DFT results

Within r²SCAN, the (101) facet of Ti5Ga3 (I4/mcm) (slab thickness = 4.4 Å) is found to have a density of states within about 0.2 eV of the Fermi level of 0.646 states/eV per atom, a spin polarisation near the Fermi level of 28.21 % and a largest spin moment on one atom of 1.284 μB.
Within HSE, the (110) facet of V2MoMn (Fm-3m) (slab thickness = 10.4 Å) is found to have a density of states within about 0.2 eV of the Fermi level of 0.645 states/eV per atom.
The (11-20) facet of La2CoSi (R3m) (slab thickness = 10.1 Å) was studied in MVS, where its density of states within about 0.2 eV of the Fermi level equals 0.802 states/eV per atom.
The (110) facet of Ti5Co4Cu (P4/mmm) (slab thickness = 8.3 Å) was studied in r²SCAN (remark: doubtful), where its density of states within about 0.2 eV of the Fermi level equals 0.648 states/eV per atom, its spin polarisation near the Fermi level equals 17.91 % and its largest spin moment on one atom equals 1.442 μB.
The (010) facet of MgZnGa (C2/m) (slab thickness = 8.5 Å) was studied in GGA-PBEsol (remark: doubtful), where its density of states within about 0.2 eV of the Fermi level equals 0.465 states/eV per atom.
Within r²SCAN, the (0001) facet of VIr3 (P6_3/mmc) (slab thickness = 8.6 Å) is found to have a density of states within about 0.2 eV of the Fermi level of 0.760 states/eV per atom.
Within HSE, the (100) facet of NbW2 (Cmmm) (slab thickness = 9.6 Å) is found to have a density of states within about 0.2 eV of the Fermi level of 0.683 states/eV per atom.
Within HSE, the (10-10) facet of Fe3Sn (P6_3/mmc) (slab thickness = 13.9 Å) is found to have a density of states within about 0.2 eV of the Fermi level of 0.317 states/eV per atom, a spin polarisation near the Fermi level of -23.38 % and a largest spin moment on one atom of 3.048 μB.
Within GGA-PBEsol, In3Ga2PSb4 (Imm2) is found to have a density of states within about 0.2 eV of the Fermi level of 0.042 states/eV per atom.
The (100) facet of Y2Pt2In (P4/mbm) (slab thickness = 3.8 Å) was studied in r2SCAN+SOC (remark: doubtful), where its density of states within about 0.2 eV of the Fermi level equals 0.888 states/eV per atom.
Within GGA-PBEsol, ordered Sn0.5Ge0.5 (P6_3mc) is found to have a density of states within about 0.2 eV of the Fermi level of 0.043 states/eV per atom.
TiPtGe2 (Pmc2_1) was studied in r2SCAN+rVV10, where its density of states within about 0.2 eV of the Fermi level equals 0.499 states/eV per atom.
The (11-20) surface of YPt2Al (R-3m) (4.3 Å film) was studied in HSEsol (remark: doubtful), where its density of states within about 0.2 eV of the Fermi level equals 0.220 states/eV per atom.
The (11-20) facet of CaZnPb (P6_3mc) (slab thickness = 11.8 Å) was studied in GGA-PBEsol, where its density of states within about 0.2 eV of the Fermi level equals 0.242 states/eV per atom.
A (001) thin film of In2Se (thickness of about 9 Å, with substitution of the outermost In by Ag) was studied in HSE12s, where its density of states within about 0.2 eV of the Fermi level equals 0.237 states/eV per atom.
The (110) facet of L10 VRh (slab thickness = 3.8 Å) was studied in HISS, where its density of states within about 0.2 eV of the Fermi level equals 0.773 states/eV per atom.